Simulation summary

rhombohedral In3Rh2Co6Ti4Ge [R-3m, No. 166] / r²SCAN / calculated density: 8.44 g/cm3 / formation energy with respect to competing phases: 136 meV per atom / energy of cohesion: 4.63 eV/atom / density of states at the Fermi energy: 0.50 per eV per atom
tetragonal InZnMgAgTe4 [I-4, No. 82] / r2SCAN+rVV10 / calculated density: 5.34 g/cm3 / formation energy with respect to competing phases: 10 meV per atom / energy of cohesion: 2.96 eV/atom
trigonal Pd5CaC3 [P-3, No. 147] / r²SCAN / calculated density: 8.19 g/cm3 / formation energy with respect to competing phases: 63 meV per atom / energy of cohesion: 5.24 eV/atom / density of states at the Fermi energy: 0.62 per eV per atom
trigonal PdCoSr [P-3m1, No. 164] / r²SCAN / calculated density: 5.55 g/cm3 / formation energy with respect to competing phases: 343 meV per atom / energy of cohesion: 3.60 eV/atom / density of states at the Fermi energy: 0.61 per eV per atom
Ta20Os7Au3 [Amm2] / r²SCAN / calculated density: 18.14 g/cm3 / formation energy with respect to competing phases: 36 meV per atom / energy of cohesion: 7.84 eV/atom / density of states at the Fermi energy: 0.65 per eV per atom
AuF4 [Fdd2] / r2SCAN+rVV10 / calculated density: 6.79 g/cm3 / formation energy with respect to competing phases: 35 meV per atom / energy of cohesion: 2.48 eV/atom
Tl2S [P63/mmc] / r2SCAN+rVV10 / calculated density: 8.01 g/cm3 / formation energy with respect to competing phases: 25 meV per atom / energy of cohesion: 2.99 eV/atom; vs lab value: Tl2S (R-3): cohesive energy = 2.52 eV per atom (heats of formation); Tl2S (carlinite, R-3): density = 8.39 g/cm³ (single crystal)
orthorhombic SnCdBaTe4 [Ama2, No. 40] / r2SCAN+rVV10 / calculated density: 5.45 g/cm3 / formation energy with respect to competing phases: 17 meV per atom / energy of cohesion: 3.25 eV/atom
rhombohedral PtSi3 [R-3m, No. 166] / r²SCAN / calculated density: 6.46 g/cm3 / formation energy with respect to competing phases: 42 meV per atom / energy of cohesion: 5.22 eV/atom / density of states at the Fermi energy: 0.17 per eV per atom
monoclinic ZrPb2O5 [P2_1/c, No. 14] / r2SCAN+rVV10 / calculated density: 8.54 g/cm3 / formation energy with respect to competing phases: 58 meV per atom / energy of cohesion: 5.39 eV/atom
HfAl3Si [Pmmm] / r²SCAN / calculated density: 5.68 g/cm3 / formation energy with respect to competing phases: 34 meV per atom / energy of cohesion: 4.68 eV/atom / density of states at the Fermi energy: 0.26 per eV per atom
triclinic Fe17ZnMg6O31N [P1, No. 1] / r²SCAN / calculated density: 4.76 g/cm3 / formation energy with respect to competing phases: 10 meV per atom
BiGaTiS5 [P-1] / r2SCAN+rVV10 / calculated density: 4.39 g/cm3 / formation energy with respect to competing phases: 122 meV per atom / energy of cohesion: 4.08 eV/atom
HfSbSiSe6 [P-1] / r2SCAN+rVV10 / calculated density: 5.39 g/cm3 / formation energy with respect to competing phases: 75 meV per atom / energy of cohesion: 4.08 eV/atom
cubic Ru2CrV [Fm-3m, No. 225] / r²SCAN / calculated density: 9.44 g/cm3 / formation energy with respect to competing phases: 81 meV per atom / energy of cohesion: 5.30 eV/atom / density of states at the Fermi energy: 0.93 per eV per atom
tetragonal Zn2SeS [I-42d, No. 122] / r2SCAN+rVV10 / calculated density: 4.82 g/cm3 / formation energy with respect to competing phases: 5 meV per atom / energy of cohesion: 3.18 eV/atom
triclinic GeSi2H [P-1, No. 2] / r²SCAN / calculated density: 2.96 g/cm3 / formation energy with respect to competing phases: 47 meV per atom / energy of cohesion: 3.84 eV/atom
Au2SnS4 [P-1], no spin / r2SCAN+rVV10 / calculated density: 5.94 g/cm3 / energy of cohesion: 3.50 eV/atom
trigonal Sn36InSi38Sb [P3, No. 143], non-spin-polarized / r2SCAN+rVV10 / calculated density: 4.53 g/cm3 / energy of cohesion: 4.05 eV/atom / density of states at the Fermi energy: 0.007 per eV per atom
orthorhombic ScSbSe2 [Pmc2_1, No. 26], non-spin-polarized / r2SCAN+rVV10 / calculated density: 4.91 g/cm3 / energy of cohesion: 4.35 eV/atom
BaCuO2 [Cmcm] / r2SCAN+U / calculated density: 5.37 g/cm3 / formation energy with respect to competing phases: 33 meV per atom
monoclinic WIr2O7 [P2_1/c, No. 14] / r2SCAN+rVV10 / calculated density: 10.37 g/cm3 / formation energy with respect to competing phases: 74 meV per atom / energy of cohesion: 5.80 eV/atom / density of states at the Fermi energy: 0.32 per eV per atom
monoclinic OsNa2F7 [P2_1/c, No. 14] / r²SCAN / calculated density: 5.07 g/cm3 / formation energy with respect to competing phases: 92 meV per atom / energy of cohesion: 4.02 eV/atom
monoclinic Ga5CaSi3 [C2/m, No. 12], non-spin-polarized / r²SCAN / calculated density: 4.33 g/cm3 / energy of cohesion: 3.57 eV/atom / density of states at the Fermi energy: 0.159 per eV per atom
trigonal GaHgAsTe [P3m1, No. 156] / r²SCAN / calculated density: 6.90 g/cm3 / formation energy with respect to competing phases: 116 meV per atom / energy of cohesion: 2.32 eV/atom / density of states at the Fermi energy: 0.04 per eV per atom
tetragonal Zn2IrSb [P4_12_12, No. 92] / r2SCAN+rVV10 / calculated density: 10.22 g/cm3 / formation energy with respect to competing phases: 113 meV per atom / energy of cohesion: 3.64 eV/atom / density of states at the Fermi energy: 0.01 per eV per atom
RaRuO4 [I41/amd] / r²SCAN / calculated density: 6.04 g/cm3 / formation energy with respect to competing phases: 35 meV per atom / energy of cohesion: 4.92 eV/atom
monoclinic Ag3Co3Sb4 [C2/m, No. 12] / r2SCAN+rVV10 / calculated density: 9.25 g/cm3 / energy of cohesion: 3.54 eV/atom / density of states at the Fermi energy: 0.447 per eV per atom
monoclinic Ir3PaB2 [P2/m, No. 10], non-spin-polarized / r²SCAN / calculated density: 15.76 g/cm3 / energy of cohesion: 7.17 eV/atom / density of states at the Fermi energy: 0.223 per eV per atom
monoclinic CrNbP3 [C2/m, No. 12] / r2SCAN+rVV10 / calculated density: 5.55 g/cm3 / formation energy with respect to competing phases: 78 meV per atom / energy of cohesion: 4.87 eV/atom / density of states at the Fermi energy: 0.38 per eV per atom
orthorhombic MoYB4 [Pbam, No. 55] / r2SCAN+rVV10 / calculated density: 5.99 g/cm3 / formation energy with respect to competing phases: -42 meV per atom / energy of cohesion: 6.61 eV/atom
orthorhombic ZnRhYSi [Pnma, No. 62], non-spin-polarized / r²SCAN / calculated density: 6.87 g/cm3 / energy of cohesion: 4.74 eV/atom / density of states at the Fermi energy: 0.432 per eV per atom